Computed values

We ran r²SCAN+rVV10 on a freestanding HfO₂ membrane with (001) faces and 6 cation layers, derived from the tetragonal P42/nmc polymorph (top and bottom surfaces each with 2 H₂O added per 25 Å², Miller indices of the 3.6 × 3.6 × 5.2 Å cell) (remark: this method missed its lab check; the film left that phase as it relaxed, and what it became depends on the search) and found that its [E(slab + n H₂O) − E(bare slab) − n E(H₂O)]/n is -1.697 eV.
We ran LDA on r²SCAN+rVV10 geometries on a polar o-phase (Pca21) Hf₀.₅Zr₀.₅O₂ (011) film with 8 layers of metal ions and vacuum on both sides (polar c axis, alternating Hf and Zr planes, 1×2 supercell, 3 OH⁻ adsorbed on the positive surface and 3 H⁺ on the negative surface per 75 Å² cell) (remark: not checked against measurements; includes the effect of the field from its faces' net charge; it may have no barrier to the lower form; rough, as the bare film leaves this phase; only metastable) and found that its adsorption energy ΔE_ads of H₂O on the bare slab, normalized per pair of surface charges added (negative if stabilizing) is -1.521 eV.
When a free-standing (100) film of 8 cation layers cut from tetragonal (P42/nmc) ZrO2 (indexed on a 3.6 × 3.6 × 5.2 Å cell, with 1 × (O replaced by NH) on each face per 37 Å² cell) is calculated with r²SCAN on r²SCAN+rVV10 geometries (remark: not checked against measurements; it may have no barrier to the lower form; rough, as the bare film leaves this phase; only metastable), the ΔE per O → NH substitution vs. the bare slab (NH₃ in, H₂O out, negative if favorable) is 1.665 eV.